Calculated properties

With DFT (r2SCAN), we obtain for orthorhombic CaYSi$_{3}$ (Cmcm, #63) a plasma frequency ω$_{p}$ of 3.67 eV, an rms Fermi velocity ⟨v_F²⟩^(1/2) of 4.54 ×10⁵ m/s, a product of resistivity and mean free path of 17.8 ×10⁻¹⁶ Ω m², a lowest Drude plasma frequency of 3.11 eV, a Drude plasma energy (maximum over directions) of 4.56 eV and an electrical resistivity times electron mean free path (ρ·λ) for transport along the best axis of 12.2 ×10⁻¹⁶ Ω m².
Calculations on orthorhombic Pd$_{3}$Pt$_{3}$Cu$_{2}$ (Pmmm, #47) with DFT (r2SCAN) yield a plasma frequency ω$_{p}$ of 6.28 eV, an rms Fermi velocity ⟨v_F²⟩^(1/2) of 4.75 ×10⁵ m/s, a product of resistivity and mean free path of 6.74 ×10⁻¹⁶ Ω m², a lowest Drude plasma frequency of 6.00 eV, a Drude plasma energy (maximum over directions) of 6.56 eV and an electrical resistivity times electron mean free path (ρ·λ) for transport along the best axis of 6.35 ×10⁻¹⁶ Ω m².
Calculations on CaLaPd4Ga2 (P-6m2) with DFT (r2SCAN) yield a plasma frequency ω$_{p}$ of 5.12 eV, an rms Fermi velocity ⟨v_F²⟩^(1/2) of 6.59 ×10⁵ m/s, a product of resistivity and mean free path of 13.0 ×10⁻¹⁶ Ω m², a lowest Drude plasma frequency of 4.23 eV, a Drude plasma energy (maximum over directions) of 5.51 eV and an electrical resistivity times electron mean free path (ρ·λ) for transport along the best axis of 11.3 ×10⁻¹⁶ Ω m².
Calculations on triclinic RbAg$_{3}$Br$_{6}$ (P1, #1) with r2SCAN+rVV10 yield a plasma frequency ω$_{p}$ of 0.67 eV, an rms Fermi velocity ⟨v_F²⟩^(1/2) of 2.03 ×10⁵ m/s, a product of resistivity and mean free path of 254 ×10⁻¹⁶ Ω m², a lowest Drude plasma frequency of 0.39 eV, a Drude plasma energy (maximum over directions) of 0.98 eV and an electrical resistivity times electron mean free path (ρ·λ) for transport along the best axis of 137 ×10⁻¹⁶ Ω m².
With DFT (r2SCAN), we obtain for orthorhombic ScTi$_{2}$Pd$_{2}$In$_{3}$ (Amm2, #38) a plasma frequency ω$_{p}$ of 3.26 eV, an rms Fermi velocity ⟨v_F²⟩^(1/2) of 3.44 ×10⁵ m/s, a product of resistivity and mean free path of 17.6 ×10⁻¹⁶ Ω m², a lowest Drude plasma frequency of 2.32 eV, a Drude plasma energy (maximum over directions) of 4.37 eV and an electrical resistivity times electron mean free path (ρ·λ) for transport along the best axis of 11.3 ×10⁻¹⁶ Ω m².
Calculations on orthorhombic Ba$_{2}$MnGaSe$_{5}$ (Cmc2$_{1}$, #36) with r2SCAN+rVV10 yield a plasma frequency ω$_{p}$ of 0.84 eV, an rms Fermi velocity ⟨v_F²⟩^(1/2) of 1.68 ×10⁵ m/s, a product of resistivity and mean free path of 127 ×10⁻¹⁶ Ω m², a lowest Drude plasma frequency of 0.43 eV, a Drude plasma energy (maximum over directions) of 0.99 eV and an electrical resistivity times electron mean free path (ρ·λ) for transport along the best axis of 89.4 ×10⁻¹⁶ Ω m².
Calculations on orthorhombic MnFe$_{2}$Ir$_{5}$ (Pbam, #55) with DFT (r2SCAN) yield a plasma frequency ω$_{p}$ of 3.05 eV, an rms Fermi velocity ⟨v_F²⟩^(1/2) of 2.68 ×10⁵ m/s, a product of resistivity and mean free path of 15.7 ×10⁻¹⁶ Ω m², a lowest Drude plasma frequency of 2.08 eV, a Drude plasma energy (maximum over directions) of 3.51 eV and an electrical resistivity times electron mean free path (ρ·λ) for transport along the best axis of 12.6 ×10⁻¹⁶ Ω m².
With DFT (r2SCAN), we obtain for rhombohedral SrCa$_{2}$Pd$_{9}$ (R$\bar{3}$m, #166) a plasma frequency ω$_{p}$ of 3.02 eV, an rms Fermi velocity ⟨v_F²⟩^(1/2) of 2.81 ×10⁵ m/s, a product of resistivity and mean free path of 18.2 ×10⁻¹⁶ Ω m², a lowest Drude plasma frequency of 2.36 eV, a Drude plasma energy (maximum over directions) of 3.30 eV and an electrical resistivity times electron mean free path (ρ·λ) for transport along the best axis of 15.1 ×10⁻¹⁶ Ω m².
With DFT (r2SCAN), we obtain for Ca3Ga2Si2 (Immm) a plasma frequency ω$_{p}$ of 2.74 eV, an rms Fermi velocity ⟨v_F²⟩^(1/2) of 5.40 ×10⁵ m/s, a product of resistivity and mean free path of 36.3 ×10⁻¹⁶ Ω m², a lowest Drude plasma frequency of 1.26 eV, a Drude plasma energy (maximum over directions) of 3.35 eV and an electrical resistivity times electron mean free path (ρ·λ) for transport along the best axis of 22.2 ×10⁻¹⁶ Ω m².
Calculations on BaCo2Ge2 (Fddd) with DFT (r2SCAN) yield a plasma frequency ω$_{p}$ of 2.66 eV, an rms Fermi velocity ⟨v_F²⟩^(1/2) of 3.41 ×10⁵ m/s, a product of resistivity and mean free path of 25.2 ×10⁻¹⁶ Ω m², a lowest Drude plasma frequency of 1.87 eV, a Drude plasma energy (maximum over directions) of 3.27 eV and an electrical resistivity times electron mean free path (ρ·λ) for transport along the best axis of 17.5 ×10⁻¹⁶ Ω m².
With r2SCAN+U, we obtain for orthorhombic Sr$_{4}$Ti$_{4}$O$_{11}$ (Amm2, #38) a plasma frequency ω$_{p}$ of 1.77 eV, an rms Fermi velocity ⟨v_F²⟩^(1/2) of 2.97 ×10⁵ m/s, a product of resistivity and mean free path of 48.1 ×10⁻¹⁶ Ω m², a lowest Drude plasma frequency of 1.68 eV, a Drude plasma energy (maximum over directions) of 1.87 eV and an electrical resistivity times electron mean free path (ρ·λ) for transport along the best axis of 43.3 ×10⁻¹⁶ Ω m².
Calculations on La4Ag2N (C2/m) with DFT (r2SCAN) yield a plasma frequency ω$_{p}$ of 2.52 eV, an rms Fermi velocity ⟨v_F²⟩^(1/2) of 3.09 ×10⁵ m/s, a product of resistivity and mean free path of 25.6 ×10⁻¹⁶ Ω m², a lowest Drude plasma frequency of 2.32 eV, a Drude plasma energy (maximum over directions) of 2.83 eV and an electrical resistivity times electron mean free path (ρ·λ) for transport along the best axis of 20.7 ×10⁻¹⁶ Ω m².
Calculations on BaSrAuZn (Amm2) with DFT (r2SCAN) yield a plasma frequency ω$_{p}$ of 3.32 eV, an rms Fermi velocity ⟨v_F²⟩^(1/2) of 4.36 ×10⁵ m/s, a product of resistivity and mean free path of 21.6 ×10⁻¹⁶ Ω m², a lowest Drude plasma frequency of 2.24 eV, a Drude plasma energy (maximum over directions) of 3.87 eV and an electrical resistivity times electron mean free path (ρ·λ) for transport along the best axis of 17.1 ×10⁻¹⁶ Ω m².
With r2SCAN+rVV10, we obtain for trigonal BaSrAu (P3m1, #156) a plasma frequency ω$_{p}$ of 3.00 eV, an rms Fermi velocity ⟨v_F²⟩^(1/2) of 3.76 ×10⁵ m/s, a product of resistivity and mean free path of 22.2 ×10⁻¹⁶ Ω m², a lowest Drude plasma frequency of 2.78 eV, a Drude plasma energy (maximum over directions) of 3.40 eV and an electrical resistivity times electron mean free path (ρ·λ) for transport along the best axis of 18.1 ×10⁻¹⁶ Ω m².
With DFT (r2SCAN), we obtain for orthorhombic La$_{6}$Ga$_{2}$Al (Immm, #71) a plasma frequency ω$_{p}$ of 1.44 eV, an rms Fermi velocity ⟨v_F²⟩^(1/2) of 1.76 ×10⁵ m/s, a product of resistivity and mean free path of 45.6 ×10⁻¹⁶ Ω m², a lowest Drude plasma frequency of 1.34 eV, a Drude plasma energy (maximum over directions) of 1.58 eV and an electrical resistivity times electron mean free path (ρ·λ) for transport along the best axis of 39.5 ×10⁻¹⁶ Ω m².
Calculations on Ba2Pd2Ga (R-3m) with r2SCAN+rVV10 yield a plasma frequency ω$_{p}$ of 3.80 eV, an rms Fermi velocity ⟨v_F²⟩^(1/2) of 5.60 ×10⁵ m/s, a product of resistivity and mean free path of 21.0 ×10⁻¹⁶ Ω m², a lowest Drude plasma frequency of 1.90 eV, a Drude plasma energy (maximum over directions) of 4.46 eV and an electrical resistivity times electron mean free path (ρ·λ) for transport along the best axis of 16.0 ×10⁻¹⁶ Ω m².